KLiMg11O10F4 (0001) surface (space group P-3m1, #164) by r²SCAN => ionization potential 1.9 eV
epsilon-Cu3Sn (space group Cmcm) by r²SCAN => mean energy of a set of vacancies 0.42 eV
MgScGaO4 (0 0 1) surface (space group P2/m, #10) by r²SCAN => surface energy 0.5 J/m2
(N2O)(PF5)7 (space group P3m1, #156) by a learned potential, harmonic, on a structure that the potential relaxed and DFT didn't => lowest optical phonon at Γ (negative if imaginary) by a learned potential 25 cm⁻¹, highest phonon at Γ without the LO shift by a learned potential 2284 cm⁻¹, lowest phonon among the waves that double the cell (negative if imaginary) by a learned potential 13 cm⁻¹, most imaginary phonon (negative, or 0 if there is none) by a learned potential 0 cm⁻¹, top of the phonon spectrum by a learned potential 2294 cm⁻¹, mean phonon frequency by a learned potential 446 cm⁻¹
WNi5Cu3 (space group Pmmn, #59) by r²SCAN => formation energy 0.0 eV/atom
PbMn2O6 (space group P-31m, #162) by r²SCAN+rVV10 => volume 11 Å³/atom
Os5GaAl7 (space group I4mm) by r²SCAN => formation energy -0.5 eV/atom
ZnIn3S4 (space group P3m1, #156) by r²SCAN+rVV10 => density 4.45 g/cm³, energy above competing phases 171 meV/atom, cohesive energy 3.34 eV/atom, states at Fermi level 0.18 per eV per atom
Mg9Zn2O10(OH)F (space group R-3m, #166) by r²SCAN+rVV10 => holes' least distance to the next band, among the states near their edge 0.00 eV, hole mass in the lightest direction 2.00 mₑ, distance from the holes' edge to the other spin's 0.00 eV, holes' distance to the next band at their edge 0.00 eV
Ag2CuSbSe4 (1 0 2) surface (space group I-42m, #121) by RPBE (remark: relaxed again to a volume 10% larger than its try's) => adsorption energy of H by RPBE -0.27 eV, adsorption energy of CO by RPBE -0.52 eV, adsorption energy of H less that of CO by RPBE 0.25 eV
Mg3ZnInSbTe4 (space group Cm) by a search for surface states (r²SCAN) (remark: may differ on a face or cut of like energy) => calculated reach of empty surface states into the gap 0.00 eV, calculated reach of filled surface states into the gap 0.09 eV, calculated part of the gap that surface states fill 0.09 eV
NaSr2Mg2O2F5 (space group I4/mmm) by r²SCAN+rVV10 => bulk modulus 92 GPa